Calculated properties

PET-OMAD-S (machine-learned potential) run on TiMo2ReS8 (Pmm2, orthorhombic) (remark: doubtful: it includes the strain energy of another functional's geometry) finished: formation energy = -0.9 eV/atom
DFT-PBEsol run on Bi4Se4IBr3 (Pm) finished: formation energy = -0.6 eV/atom
PW91 run on CrB-type MoB finished: density of states within about 0.2 eV of the Fermi level = 0.442 states/eV per atom, mean Fermi velocity = 5.867 10⁵ m/s
DFT-PBE run on CrSn2, (0001) film, thickness: approx. 10 Å finished: density of states within about 0.2 eV of the Fermi level = 0.795 states/eV per atom, spin polarisation near the Fermi level = 4.42 %, largest spin moment on one atom = 3.151 μB
DFT-PBEsol run on Li3OBr antiperovskite, neutral Li_i, 40 atoms per supercell finished: largest shift of a host atom = 0.937 Å
DFT (LDA) run on δ′-Ti2N, neutral O_i, Ti-rich limit, 30-atom supercell (remark: doubtful: it includes the strain energy of another functional's geometry) finished: formation energy = -5.6 eV
DFT-PBEsol run on AlPO4 (I-4, tetragonal), neutral Cu_i, 48-atom simulation cell, -1.5% equibiaxial strain parallel to (001) finished: net spin moment of the cell = 1 μB, largest spin moment on one atom = 0.211 μB
rev-vdW-DF2 run on W4SeTe7 (Pm, monoclinic) finished: lattice constant a = 6.070 Å, lattice constant b = 3.506 Å, lattice constant c = 14.03 Å
DFT-PBE run on RuPdSi4 (R-3m) finished: formation energy = -0.3 eV/atom
r2SCAN+D3(BJ) run on Au (Fm-3m), (111) surface, 7.1 Å film finished: density of states within about 0.2 eV of the Fermi level = 0.294 states/eV per atom
RPBE run on 2H-SiC (P63mc), (10-10) surface, 8.0 Å film, hydrogen-capped finished: electron affinity = 1.9 eV
DFT-PBE run on Pt4InSb (C2/m, monoclinic), (010) surface, film thickness 4.0 Å finished: theoretical band gap = 0.0 eV
DFT-PBE run on cristobalite-like GeSe2 (I-42d, tetragonal), (110) surface, film thickness 8.1 Å (remark: doubtful: it includes the strain energy of another functional's geometry) finished: surface energy = 0.4 J/m2
DFT-PBEsol run on MnP-type ZrTe, (001) surface, film thickness 10.5 Å (remark: doubtful: it includes the strain energy of another functional's geometry) finished: surface energy = 1.2 J/m2
MACE-MPA-0 (machine-learned potential) run on HfTiSi2 (P2_1/m, monoclinic), Mn_Hf, on 1 of 8 sublattice sites finished: substitution energy = 1.7 eV
DFT-PBE run on In2GaAl2Sb5 (Imm2, orthorhombic) finished: elastic Debye temperature = 231.6 K
DFT-PBE run on wolframite-type MgWO4, (001) surface, film thickness 10.0 Å finished: mean distance to the nearest neighbour = 1.852 Å, distance between the film's outermost nuclei = 9.627 Å, shortest distance between two atoms = 1.788 Å
DFT-PBEsol run on RuO2 (P4_2/mnm, tetragonal), Ir_Ru, on 1 of 8 sublattice sites finished: lattice constant a = 4.467 Å, lattice constant c = 3.105 Å, mean distance from the doped site to its 6 nearest neighbours = 1.979 Å, change in volume per atom = 0.381 %
vdW-DF-cx run on Mo4S6SeTe (P3m1, trigonal), Cl_S (site 5 of 6), on 1 of 18 sublattice sites (remark: doubtful) finished: net spin moment of the cell = 0.352 μB, largest spin moment on one atom = 0.081 μB
PET-OMAD-S (machine-learned potential) run on B2 AuZn, neutral Zn_Au, Zn-rich limit, 32-atom supercell finished: formation energy = -0.1 eV
DFT-PBE run on GaAlSb2 (R3m, rhombohedral), (11-20) surface, film thickness 13.2 Å finished: ionization energy = 4.6 eV
r2SCAN+rVV10 run on Sb4Se3Te3 (P2/m, monoclinic) finished: lattice constant a = 7.141 Å, lattice constant b = 4.163 Å, lattice constant c = 10.35 Å, density = 6.090 g/cm³, mean distance to the nearest neighbour = 2.873 Å, β of the conventional cell = 101.3 °
PET-OMAD-S (machine-learned potential) run on CdAs2 (I4_122, tetragonal), neutral Cd_As, As-rich limit, 24-atom supercell finished: formation energy = 1.5 eV
EAM (force field) run on AgCuAl2 (R3m, rhombohedral) finished: volume = 16 Å³/atom
DFT-PBEsol run on triclinic KIO3, Si_I (site 4 of 4), 12.5% Si-doped (remark: doubtful: the moment doesn't fit the electron count, so bands are partly filled on this k-mesh) finished: net spin moment of the cell = 0.746 μB, largest spin moment on one atom = 0.134 μB
DFT-PBE run on V3Co2NiSi3 (P3m1, trigonal), Mn_Ni, on 1 of 4 sublattice sites finished: lattice constant a = 3.840 Å, lattice constant c = 9.578 Å, mean distance from the doped site to its 8 nearest neighbours = 2.362 Å, change in volume per atom = 0.086 %
DFT-PBE run on Bi13O20 (I23, cubic), neutral V_Bi (4-fold site), 33 atoms per supercell (remark: doubtful: the average over energy may be far from the value at the Fermi level itself, and can even change the other way) finished: density of states within about 0.4 eV of the Fermi level = 0.469 states/eV per atom
DFT-r2SCAN run on CuSe (F-43m) finished: density of states within about 0.2 eV of the Fermi level = 0.796 states/eV per atom, mean Fermi velocity = 5.342 10⁵ m/s
DFT-PBEsol run on B20 NiSi (P2_13, cubic), (001) surface, film thickness 6.7 Å finished: mean distance to the nearest neighbour = 2.303 Å, distance between the film's outermost nuclei = 5.316 Å, shortest distance between two atoms = 2.270 Å
DFT-PBE run on In4PAs3 (Pmm2, orthorhombic) (remark: doubtful) finished: elastic Debye temperature = 227.5 K
MACE-MPA-0 (machine-learned potential) run on MnZn2Te3 (Cm), Cl substituting for Te (next to 2 Mn and 2 Zn), 1 in 18 finished: substitution energy = -0.7 eV
MACE-MPA-0+D3(BJ) (machine-learned potential) run on ZrSnGe4Si2O16 (Cm) finished: volume = 10 Å³/atom